Calculated properties

- Ge:Al (Fd-3m, [Al] = 8.1×10²⁰ cm⁻³, 1.85% of Ge sites), periodic neutral impurities, r2SCAN lattice of the undoped host: r²SCAN average linear lattice expansion if the cell were free to relax 0.057 %, Δa/a per unit doping concentration 0.71 Å3
- 3C-SiC (F-43m) with Te on 1.56% of the C sites (7.6×10²⁰ cm⁻³), periodic array of neutral dopants, at the undoped r2SCAN lattice: r²SCAN (remark: not checked against measurements) average linear lattice expansion if the cell were free to relax 0.513 %, Δa/a per unit doping concentration 6.79 Å3, calculated strain-only band gap change ΔEg on doping 0.010 eV
- P63mc ZnO containing 1.2×10²¹ cm⁻³ of Ge_Zn substitutional defects (2.78% of Zn sites), periodic neutral impurities, r2SCAN lattice of the undoped host: r²SCAN (remark: not checked against measurements) average linear lattice expansion if the cell were free to relax 0.268 %, Δc/c upon cell relaxation 0.450 %, lattice strain ε⊥c for an unconstrained cell 0.177 %, Δa/a per unit doping concentration 2.28 Å3, calculated strain-only band gap change ΔEg on doping -0.015 eV
- ZnO (P63mc) with Si on 2.78% of the Zn sites (1.2×10²¹ cm⁻³), periodic array of neutral dopants, at the undoped r2SCAN lattice: r²SCAN (remark: not checked against measurements) average linear lattice expansion if the cell were free to relax 0.125 %, Δc/c upon cell relaxation 0.306 %, lattice strain ε⊥c for an unconstrained cell 0.034 %, Δa/a per unit doping concentration 1.06 Å3, calculated strain-only band gap change ΔEg on doping -0.009 eV